Computed values

K₃GeF₇ (P4/mbm) / hybrid DFT (HSE06) / calculated band gap: 7.20 eV
Na₄IrGe (I422) / DFT (r2SCAN) / resistivity at 300 K of a square wire 8 nm wide in r2SCAN: 13.4 μΩ cm
AgAuTe (Cmcm) / hybrid DFT (HSE06) / formation energy: -0.13 eV/atom
ZnGeS₂ (Pnma) / DFT (r2SCAN) / static dielectric constant: 11.3